Computed values

| Compound | Case | Theory | Remark | Result |
|---|---|---|---|---|
| F_O defect in amorphous InGaZnO$_4$ with a low mass density of 5.24 g cm⁻³ | O site, pre-defect bonds 1.86/1.89 Å to Zn and 2.05 Å to In, E$_F$ = E$_C$, vs. ½F$_2$ and ½O$_2$ | r2SCAN | a learned potential made the glass; not checked against measurements; one site in one model | E^f (q = +1) -1.15 eV |
| oxygen adatom on oxygen-precovered molybdenum (110) (8.0 × 10¹⁴ preadsorbed atoms/cm²) | lateral cell area: 1.12 nm² | rev-vdW-DF2 | this method missed its lab check on clean surfaces | formation energy w.r.t. H$_2$O(g) + H$_2$(g) -1.36 eV; ΔΔE_ads vs. clean surface (positive = weaker binding) 0.47 eV |
| interstitial O in amorphous In-Ga-Zn-O with an In:Ga:Zn atomic ratio of 2:1:2 | peroxo site, q = 0 geometry: d(O–Zn) = 2.00 Å, d(O–In) = 2.14 Å, d(O′–Zn) = 1.93 Å, d(O′–In) = 2.27 Å, E$_F$ = E$_C$, vs. ½O$_2$ | r2SCAN | a learned potential made the glass; not checked against measurements, and a related check on crystals missed; one site in one model | E^f (q = 0) 0.52 eV; E^f (q = -2) 0.08 eV |
| SiHI on the Si-terminated (111) surface of NiSi$_2$ | - | optB88-vdW//rev-vdW-DF2 | the same calculation in rev-vdW-DF2 missed its lab check; some starts fell apart, so it may be short-lived | E$_f$ [SiH$_4$(g)/HI(g)/H$_2$(g) reference] -1.15 eV |
| BN(ads) on CoSi(100) with Co/Si termination | - | rev-vdW-DF2 | this method missed its lab check | E$_f$ [BH$_3$(g)/NH$_3$(g)/H$_2$(g) reference] -0.51 eV |
| Zn(C2H5) adsorbed on Rh(111) | - | optB88-vdW//rev-vdW-DF2 | the same calculation in rev-vdW-DF2 missed its lab check | formation energy relative to Zn(s), CH$_4$(g) and H$_2$(g) 0.45 eV |
| Rh(PF$_3$)$_4$(ads) on RhAl(110) with Al/Rh termination | - | RPBE//rev-vdW-DF2 | the same calculation in rev-vdW-DF2 missed its lab check | reaction energy to form it from solid rhodium and gaseous HF, PH$_3$ and H$_2$ -5.01 eV |
| interstitial F in amorphous In-Ga-Zn-O with an In:Ga:Zn atomic ratio of 10:1:1 | mean over sites, E$_F$ = E$_c$, versus ½F$_2$ | HSE06 (relaxed in HSE06) | a learned potential made the glass; not checked against measurements | E^f (q = -1) -2.81 eV |
| SiF_ads on iridium (211) | - | RPBE//rev-vdW-DF2 | the same calculation in rev-vdW-DF2 missed its lab check | E$_f$ [HF(g)/SiH$_4$(g)/H$_2$(g) reference] -3.45 eV |
| Ni(cyclo[CCHCHCHCH])(CH2CHCH2) adsorbed on Al/Ni-terminated NiAl(110) | - | r2SCAN+rVV10//rev-vdW-DF2 | the same calculation in rev-vdW-DF2 missed its lab check | formation energy relative to Ni(s), CH$_4$(g) and H$_2$(g) 9.64 eV |
| CNH on the Si-terminated (111) surface of CoSi$_2$ | - | rev-vdW-DF2 | this method missed its lab check | E$_f$ [CH$_4$(g)/NH$_3$(g)/H$_2$(g) reference] 2.14 eV |
| oxygen interstitial (O_i) in amorphous In-Ga oxide with In:Ga = 2:1 | site where it relaxes to a peroxide ion in the 0 charge state, one O coordinated to In at 2.15 and 2.15 Å, the other to Ga at 1.93 Å and In at 2.30 Å, Fermi level at the CBM, relative to ½O$_2$ | r2SCAN | a learned potential made the glass; not checked against measurements, and a related check on crystals missed; one site in one model | E^f (q = 0) 0.97 eV; E^f (q = -2) 0.21 eV |
| F on O's site in amorphous In-Zn oxide (In:Zn = 1:1) | at an O site originally bonded to Zn at 1.96 Å, In at 2.02 Å, In at 2.14 Å, Fermi level at the conduction band minimum, against ½F2 and ½O2 | r2SCAN | a learned potential made the glass; not checked against measurements; one site in one model; in a larger cell the conduction band may take its electrons | E^f (q = -1) 0.69 eV |
| cyclo[CCHCCHCH] adsorbed on N-terminated ε-TaN(10-11) | - | RPBE//rev-vdW-DF2 | the same calculation in rev-vdW-DF2 missed its lab check | formation energy w.r.t. CH$_4$(g) + H$_2$(g) 6.79 eV |
| Ru(0001) slab with adsorbed atomic N | - | optB88-vdW//rev-vdW-DF2 | the same calculation in rev-vdW-DF2 missed its lab check | formation energy w.r.t. NH$_3$(g) + H$_2$(g) -0.38 eV |
| N occupying the oxygen site in amorphous 5:1:6 In-Ga-Zn oxide | relative to half a molecule each of N$_2$ and O$_2$, electron chemical potential at the CBM, O site originally bonded to In at 2.14, 2.20 and 2.21 Å | r2SCAN | a learned potential made the glass; not checked against measurements, and a related check on crystals missed; one site in one model | E^f (q = +1) 4.69 eV; E^f (q = -1) 4.56 eV |
| substitutional N on the O site in amorphous Ga-Zn-O (Ga:Zn = 1:2) | O site, pre-defect bonds 1.86/1.87 Å to Ga and 2.00 Å to Zn, E$_F$ = E$_C$, vs. ½N$_2$ and ½O$_2$ | HSE06 (relaxed in HSE06) | a learned potential made the glass; not checked against measurements, and a related check on crystals missed; one site in one model | E^f (q = +1) 5.64 eV; E^f (q = 0) 4.50 eV; E^f (q = -1) 3.22 eV |
| SiI$_3$/C49-TiSi$_2$(021) (Si-terminated, a < c < b) | - | r2SCAN+rVV10//rev-vdW-DF2 | the same calculation in rev-vdW-DF2 missed its lab check; the surface itself rearranges; an adsorbate has partly split; some starts fell apart, so it may be short-lived | E$_f$ [HI(g)/SiH$_4$(g)/H$_2$(g) reference] -3.30 eV |
| oxygen interstitial (O_i) in amorphous Ga-Zn oxide with Ga:Zn = 1:5 | site that forms a peroxide in charge state 0, with O–Zn bond lengths of 1.93 and 2.08 Å for one O and 1.94 and 1.98 Å for the other, E$_F$ at the CBM, referenced to ½O$_2$ | HSE06 | a learned potential made the glass; not checked against measurements, and a related check on crystals missed; a single hole may be bound too weakly; one site in one model; a lower form of another sort isn't counted | E^f (q = -1) 0.36 eV |
| Cl occupying the oxygen site in amorphous 2:2:1 In-Ga-Zn oxide | fourfold O site in the pristine host with Zn at 1.91 Å and In at 2.14, 2.18 and 2.25 Å, E$_F$ = E$_C$, ½Cl$_2$ and ½O$_2$ as references | HSE06 | a learned potential made the glass; not checked against measurements; one site in one model | E^f (q = +1) 2.06 eV; E^f (q = -1) 3.55 eV |
| CC(O)CC(CF$_3$)O adsorbed on Al-terminated theta-CuAl$_2$(001) | - | r2SCAN+rVV10//rev-vdW-DF2 | the same calculation in rev-vdW-DF2 missed its lab check; the surface itself rearranges | formation energy w.r.t. CH$_4$(g) + H$_2$O(g) + HF(g) + H$_2$(g) 8.22 eV |
| Co(tmeda) adsorbed on Al/Co-terminated CoAl(110) | tmeda: tetramethylethylenediamine | RPBE//rev-vdW-DF2 | the same calculation in rev-vdW-DF2 missed its lab check; may include the slab's own magnetism | reaction energy to form it from solid cobalt and gaseous CH$_4$, NH$_3$ and H$_2$ 6.94 eV |
| an N vacancy near the interface of Si3N4 on Si(001) | 4.3 Å into the amorphous Si3N4 from interface 2, at a site bonded to 3 Si, Fermi level at the VBM of Si, against N2 molecules | HSE06 | one site in one model; not checked against measurements | defect formation energy E$_f$ for q = +1 4.38 eV; defect formation energy E$_f$ for q = 0 4.99 eV; defect formation energy E$_f$ for q = -1 6.42 eV |
| adsorbed Pt(CH$_2$CHCH$_2$) on the Si-terminated (011) facet of PtSi (axes chosen so that b < a < c) | - | optB88-vdW//rev-vdW-DF2 | the same calculation in rev-vdW-DF2 missed its lab check | formation energy relative to Pt(s), CH$_4$(g) and H$_2$(g) 1.89 eV |
| interstitial F in amorphous In-Ga-Zn-O with an In:Ga:Zn atomic ratio of 2:1:1 | at a site where it rests at charge -1 as a fluoride ion, with F bonded to In at 2.15 Å, Zn at 2.19 Å, Ga at 2.28 Å, In at 2.61 Å, Fermi level at the conduction band minimum, against ½F2 | HISS | a learned potential made the glass; not checked against measurements; one site in one model | E^f (q = -1) -3.77 eV |
| CCHCHC(ads) on IrAl(110) with Al/Ir termination | - | optB88-vdW//rev-vdW-DF2 | the same calculation in rev-vdW-DF2 missed its lab check | formation energy w.r.t. CH$_4$(g) + H$_2$(g) 5.23 eV |
| WH_ads on tungsten (110) | - | RPBE//rev-vdW-DF2 | the same calculation in rev-vdW-DF2 missed its lab check | E$_f$ relative to W(s) and H$_2$(g) 0.84 eV |
| SiCl2SiCl3 adsorbed on Si-terminated ZrSi2(021) (axes c < a < b) | - | RPBE//rev-vdW-DF2 | the same calculation in rev-vdW-DF2 missed its lab check | E$_f$ [HCl(g)/SiH$_4$(g)/H$_2$(g) reference] -3.28 eV |
| interstitial O in amorphous In-Ga-Zn-O with an In:Ga:Zn atomic ratio of 1:1:2 | peroxo site, q = 0 geometry: d(O–Zn) = 2.01 Å, d(O–In) = 2.17 Å, d(O′–Zn) = 1.97 Å, d(O′–In) = 2.29 Å, E$_F$ = E$_C$, vs. ½O$_2$ | DD-PBE0 | a learned potential made the glass; not checked against measurements, and a related check on crystals missed; one site in one model | E^f (q = 0) 0.52 eV |
| near-interfacial H_i defect in an a-Al$_2$O$_3$/a-InGa$_3$Zn$_2$O$_8$ stack | amorphous Al$_2$O$_3$ layer, 4.1 Å away from interface 2, bonded to 1 oxygen when the charge is +1 and to 2 aluminum when it is -1, Fermi level at the top of the valence band of amorphous InGa$_3$Zn$_2$O$_8$, with respect to H$_2$ molecules | HSE06 | one site in one model; its depth differs with its charge; not checked against measurements | defect formation energy E$_f$ for q = -1 4.37 eV |
| H_i near the a-HfO$_2$/1L-MoS$_2$ interface | 0.3 Å into the monolayer MoS2 from interface 1, bonded to 1 O at charge +1, bonded to 1 Hf at charge -1, Fermi level at the VBM of monolayer MoS2, against H2 molecules | r2SCAN+rVV10 | one site in one model; not checked against measurements | defect formation energy E$_f$ for q = +1 -2.14 eV; defect formation energy E$_f$ for q = 0 1.46 eV |
| CHNH(ads) on HfN(100) with Hf/N termination | - | RPBE//rev-vdW-DF2 | the same calculation in rev-vdW-DF2 missed its lab check; the program warned about an electronic state | E$_f$ [CH$_4$(g)/NH$_3$(g)/H$_2$(g) reference] 1.51 eV |